hexagonal InNi2 by optB88-vdW (remark: doubtful: it includes the strain energy of another functional's geometry) -> formation energy -0.01 eV/atom